DFT results

According to r²SCAN+U, Co2F5 (space group Cc) has a distance between the nearest cobalt and fluorine atoms of 1.82 Å.
At the r²SCAN level, Zr4Ru5In (space group P4/mmm) shows a free-carrier plasma energy without interband screening of 4.05 eV, a lowest unscreened intraband plasma energy over electric-field directions of 3.26 eV, a lowest plasmon energy of 12.63 eV, a solar absorptivity of the opaque material of 47 %, a daylight transmission at 10 nm thickness of 21 % and a hyperbolic bandwidth of 0.00 eV.